DFT results

conversion of adsorbed AlH(CH3)2Cl and adsorbed RuCl3 into adsorbed Al(CH3)2Cl and adsorbed RuHCl3 on Al-terminated RuAl(100)
functional: rev-vdW-DF2
remark: the barrier may be far too high, as the path may not begin at the reactant's lowest pose
Al-H distance in the transition state (breaking bond): 1.88 Å
H-Ru distance in the transition state (forming bond): 2.48 Å
magnitude of the transition state's imaginary frequency (rigid slab): 59 cm-1
net Bader charge on the adsorbate in the transition state: -3.25 e
zero-point correction to the forward barrier: -0.02 eV

β-Si3N4(0001) with 6.0 NH2 and 6.0 NH per nm², N atom (in AlClH2N; bonded to 2 H and Al; accepting an H bond from N, donating an H bond to N) of the adsorbed product of the step N-AlMeCl* + NH3 → N-AlCl(NH2)* + CH4 (earlier: AlMe2Cl monomer binds at N-H and loses Me as CH4), coverage 0.67 per nm²
functional: PBEsol ΔSCF on r2SCAN+rVV10 geometries
remark: its lab check passed, but had no case like this; the product may have lower forms
core-level N 1s binding energy (from the vacuum level of the adsorbate-free surface, calibrated to one measured line): 401.04 eV
core-level N 1s binding-energy shift (relative to the substrate's own line): 0.49 eV

gaseous NbO(OMe), name: methoxooxoniobium
functional: ωB97M-V//ωB97X-D3(BJ)
remark: not checked against measurements; a ground state's spin is unsure
adiabatic electron affinity: 1.05 eV
anion vertical detachment energy: 1.25 eV

non-crystalline In–Ga–Zn oxide with [In]:[Ga]:[Zn] = 2:1:1, In atom (with a share of the trapped electrons; neighbours O at 2.12, 2.19, 2.26 and 2.32 Å; nearest metal Ga at 2.67 Å; 1.79 Å from the defect) at an O vacancy (charge 0; the missing O was bonded to 3 In and 1 Ga; nearest metals In at 1.8 Å, Ga at 1.9 Å, In at 2.6 Å, In at 3.4 Å and In at 3.6 Å)
functional: r2SCAN ΔSCF
remark: not checked against measurements; a learned potential made the glass
core-level In 3d binding-energy shift (relative to its element's mean in the defect-free film): -0.37 eV

reaction TaH2Cp2* → TaH2(Cp)* + (Cp)* on Si-terminated TaSi2(10-12)
functional: harmonic transition-state theory on optB88-vdW//rev-vdW-DF2
remark: the same calculation in rev-vdW-DF2 missed its lab check on barriers; the surface itself rearranges; the barrier may be far too high, as the path may not begin at the reactant's lowest pose
log10 of the backward rate constant in s⁻¹ (300 °C, per site at unit coverages): -3.9

α-AlF3, (11-20) surface, reaction Al* + 3 F* + 2 H2(g) → Al vacancy + AlH2F(g) + 2 HF(g) at a top Al atom (originally bonded to 5 F), periodic surface cell, 1.39 nm² in area
functional: HSE06-D3(BJ)//r2SCAN+rVV10
remark: r2SCAN+rVV10 missed its lab check on which materials etch
overall reaction energy per atom removed: 7.02 eV

rutile TiO2 in #136, Sb dopant on a Ti site (Sb(Ti))
functional: HSE06 hybrid DFT
distance from the Sb atom to its nearest neighbour, O (charge +1): 1.97 Å
displacement of the Sb atom from the lattice site (charge +1): 0.00 Å
distance from the Sb atom to its nearest neighbour, O (charge 0): 1.95 Å
displacement of the Sb atom from the lattice site (charge 0): 0.03 Å

aqueous cleavage of the Sb-O bond of Sb(OH)2-OSb(OH)2 (a cluster model of the native oxide of a III-V compound of Sb) by F⁻, 3 additional explicit waters, etchant concentration 1 mol/L, associative mechanism, alternative to the lowest-energy path located
functional: LC-ωPBE-D3(BJ)/SMD//B3LYP-D4
remark: this method missed its lab check; rough, as a constrained structure stands in for a saddle
Gibbs energy barrier at 25 °C (largest rise from the reactants or any minimum reached first): 73.6 kJ/mol

fluorinated (110) surface of rutile SnO2 bearing 4.7 terminal and 4.7 bridging F atoms per nm², following uptake of 0.8 HF molecules per nm², periodic surface cell, 1.29 nm² in area
functional: r2SCAN+rVV10
remark: sensitive to the slab's thickness
number of broken back bonds in the cell: 0.0

amorphous Ta2O5 with 4.7 OH/nm², reaction O-HfCl3* + H2O → O-HfCl2(OH)* + HCl (co-reactant's ligand exchange; following O-H* + HfCl4 → O-HfCl3* + HCl; the grafted Hf is bonded to two O and one OH of the surface), slab model with a 1.27 nm² lateral cell
functional: HSE06-D3(BJ)//r2SCAN+rVV10
remark: not checked against measurements; one patch of a glass that a learned potential made
adsorption energy before reaction (negative if bound): -0.88 eV
reaction energy (from the separated reactants to the separated products, at the best site found): 0.19 eV

beta-SiC, F dopant on a C site (F(C)), 3C polytype, charge +2, spin 1/2, about C3v symmetry, nucleus: C with 4 Si at 1.88 to 1.89 Å, 3.57 Å from the atom with the most spin, mean of 3 alike
functional: DD-PBE0 on HSE06 geometries
remark: probably depends on the cell's size
isotropic ¹³C hyperfine coupling a: 10.2 MHz
axial ¹³C hyperfine coupling b (A∥ = a + 2b): 0.07 MHz
net spin on the atom (in its Voronoi cell): 0.001 electrons

gaseous InF2I, name: difluoroiodoindium
functional: ωB97M-V//ωB97X-D3(BJ)
remark: not checked against measurements
vertical ionization energy: 10.61 eV
adiabatic ionization energy: 10.10 eV
adiabatic electron affinity: 2.41 eV

the reaction Zr(CH2)* → Zr* + CH2* on Si-terminated ZrSi2(021) (axes c < a < b)
functional: harmonic transition-state theory on rev-vdW-DF2
remark: this method missed its lab check on barriers
log10 of the forward rate constant in s⁻¹ (200 °C): 4.2
log10 of the forward rate constant in s⁻¹ (300 °C): 5.8
log10 of the forward rate constant in s⁻¹ (400 °C): 6.9
log10 of the backward rate constant in s⁻¹ (300 °C, per site at unit coverages): 5.4

W/a-Al2O3/W junction with (110)-oriented electrodes, O atom (bonded to 1 Al at 1.82 Å and 3 W at 2.19 to 2.28 Å; 1.5 Å outside the electrode's outer plane) in a stack
functional: PBEsol ΔSCF on r2SCAN geometries
remark: atoms' shifts narrowly missed their lab check; one small model of the interface; the stack has a lower, rebuilt form; the shift's zero is unsure by a few tenths of an eV
core-level O 1s binding-energy shift (relative to the mean line 3 to 5.5 Å from the metal in the amorphous Al2O3): -0.40 eV
initial-state part of the O 1s shift (relative to the mean line 3 to 5.5 Å from the metal in the amorphous Al2O3): 1.08 eV
final-state (screening) part of the O 1s shift (relative to the mean line 3 to 5.5 Å from the metal in the amorphous Al2O3): -1.48 eV

TiN in #225, diffusion of interstitial Al
functional: r2SCAN meta-GGA
remark: not checked against measurements
migration barrier (in all three dimensions): 1.89 eV
solution energy at the highest saddle (against bulk Al): 10.07 eV

O vacancy with 2 added H atoms near the amorphous Al2O3/amorphous InGa3Zn2O8 interface, in the amorphous Al2O3, 1.2 Å away from interface 1
functional: r2SCAN meta-GGA
remark: one site in one model; a nearby site is lower; a lower state of another sort isn't counted; includes a wider rearrangement of the stack; a lower structure may be missing; the passivant doesn't stay bonded at the defect; its depth differs with its charge; not checked against measurements
binding energy (positive if bound) relative to 2 separate atoms of interstitial H 4.1 Å into the amorphous Al2O3 (Fermi level at the VBM of amorphous InGa3Zn2O8): -0.13 eV
binding energy (positive if bound) relative to 2 separate atoms of interstitial H 4.1 Å into the amorphous Al2O3 (Fermi level at mid-gap of amorphous InGa3Zn2O8): -0.13 eV

freestanding HfO2 membrane with (100) faces and 8 cation layers, derived from the polar oIII polymorph (Pca2_1), bare slab, polar direction along c
functional: HSE06 on r2SCAN+rVV10 geometries
remark: not checked against measurements
surface energy (mean of both faces): 1.53 J/m²
energy relative to the bulk monoclinic (P21/c) phase: 374.6 meV per cation
energy of the crystal that it was cut from relative to the bulk monoclinic (P21/c) phase: 72.4 meV per cation
magnitude of the difference between its faces' vacuum levels: 0.00 eV

layered hexagonal (held flat) GaN with Sc on 50% of the cation sites, with the dopants filling whole columns along c, stress-free, Ga24Sc24N48 cell
functional: r2SCAN+rVV10
lattice constant a: 3.519 Å
lattice constant c: 4.508 Å

Ru(0001)-(2×2) with 0.25 ML of O in hcp sites, C atom (bonded to 3 H and C) of intact adsorbed MeCHO, adsorption density 0.99 nm⁻²
functional: PBEsol ΔSCF on r2SCAN+rVV10 geometries
remark: not checked against measurements; the hole is probably overscreened in this small cell
core-level C 1s binding-energy shift (relative to C bonded to 3 H and C in gaseous MeCHO, after adding the adsorbate-free surface's work function): -0.67 eV

gaseous Ru(CNMe)⁻, doublet, anion of: (methyl isocyanide)ruthenium
functional: PBE0-D3(BJ)//ωB97X-D3(BJ)
electronic energy of the quartet relative to the doublet: 0.45 eV

zinc-blende BP in #216, C dopant on a B site (C(B)), neutral charge state with 1 unpaired electron
functional: r2SCAN meta-GGA
distance from C to P (the 4 nearest P): 1.94 Å

cluster of 4 Mo atoms on bare CoSi2(111) ending in Si-Co-Si, lowest-energy structure found, unreacted with the surface
functional: r2SCAN+rVV10
remark: this method missed its lab check; a much lower form may have been missed; rests on an intact structure that is metastable against reacting with the surface; the flat form isn't level
energy to detach one atom as an isolated adatom: 0.86 eV

non-crystalline In–Ga–Zn oxide with [In]:[Ga]:[Zn] = 1:3:2, O atom (bonded to 1 In, 1 Ga and 1 Zn; 1.83 Å from the defect) at interstitial H (charge -1; as a hydroxyl; nearest metals Ga at 2.5 Å, Zn at 2.5 Å, Ga at 2.6 Å, In at 3.0 Å and Zn at 3.4 Å)
functional: r2SCAN meta-GGA
remark: such values missed their lab check; a learned potential made the glass; metals trap two of the electrons, and in HSE06 such forms are almost never as stable as charge +1
quadrupole coupling C_Q of ¹⁷O: 3.78 MHz
field-gradient asymmetry η: 0.21

amorphous In-Zn oxide (In:Zn = 1:3), Zn atom (bonded to 5 O; 3.84 Å from the defect) at interstitial H (charge -1; as H on metal; nearest metals Zn at 1.7 Å, Zn at 1.7 Å, Zn at 2.5 Å, Zn at 2.7 Å and Zn at 2.8 Å)
functional: r2SCAN meta-GGA
remark: such values missed their lab check; a learned potential made the glass; usually not the lowest form at this charge
quadrupole coupling C_Q of ⁶⁷Zn: 18.1 MHz
field-gradient asymmetry η: 0.76